Simulation summary

- Si0.5Ge0.5(100)-(2×1), with one H on each dimer atom, then modified (added HF: 3.3 per nm²), recoil ejection of GeH2 from the surface, kick along the outward normal to the group GeH2 as a whole, which has 2 Ge-Si bonds to the surface and whose Ge lies 3.16 Å below the highest atom, 1.22 nm² cell at 0 K, one trajectory after a recoil of 6.368 eV: r2SCAN molecular dynamics potential energy change ΔV at 13.3 fs along the trajectory 0.82 eV, potential energy change ΔV at 28.3 fs along the trajectory 2.23 eV, potential energy change ΔV at 46.3 fs along the trajectory 3.65 eV, potential energy change ΔV at 74.8 fs along the trajectory 4.98 eV, potential energy change ΔV at 141.7 fs along the trajectory 4.38 eV, potential energy change ΔV at 222.34 fs along the trajectory 4.37 eV
- clean (110)-oriented tungsten surface, one impact of a neutral 50 eV Ar atom, arriving at 90° to the surface plane, directed at a point 0.1 Å from the highest tungsten atom, line of approach 0.10 Å from top W and 1.48 Å from W 2.1 Å down from the top, target at 0 K, depths beneath the host's outermost atom, negative toward the vacuum: r2SCAN molecular dynamics (remark: one trajectory, not a mean) potential energy change ΔV at 391.3 fs along the trajectory 11.58 eV
- initially bare monoclinic HfO2(-111), then modified (O replaced by 2 F: 0.8 per nm²), recoil ejection of HfF from the surface, kick along the outward normal to the group HfF as a whole with ligands that it shared with its neighbours, which has 5 Hf-O, 1 Hf-F and 1 F-Hf bonds to the surface and whose Hf lies 1.23 Å below the highest atom, 1.31 nm² cell at 0 K, one trajectory after a recoil of 19.28 eV: r2SCAN molecular dynamics (remark: may be off, as the trajectory didn't conserve energy well) potential energy change ΔV at 146.69 fs along the trajectory 13.03 eV, potential energy change ΔV at 186.24 fs along the trajectory 13.02 eV, potential energy change ΔV at 226.66 fs along the trajectory 13.85 eV, potential energy change ΔV at 275.3 fs along the trajectory 13.24 eV, potential energy change ΔV at 327.47 fs along the trajectory 13.88 eV
- Br-terminated Si(100)-(2×1) (one Br per dimer atom), one impact of a neutral 5 eV H atom, incident along the normal, aimed at a point 0.1 Å from the highest Si atom, on a line that passes 0.77 Å from Br 2.1 Å above the top and 0.10 Å from Si at the top, slab at 0 K, depths below the host's highest atom, negative above it: r2SCAN molecular dynamics (remark: the total energy wasn't well conserved; one trajectory, not a mean) potential energy change ΔV at 0.3 fs along the trajectory -0.02 eV, potential energy change ΔV at 2.3 fs along the trajectory -0.02 eV, potential energy change ΔV at 4.4 fs along the trajectory 0.08 eV, potential energy change ΔV at 6.4 fs along the trajectory 0.55 eV, potential energy change ΔV at 8.9 fs along the trajectory 1.81 eV, potential energy change ΔV at 11.1 fs along the trajectory 0.17 eV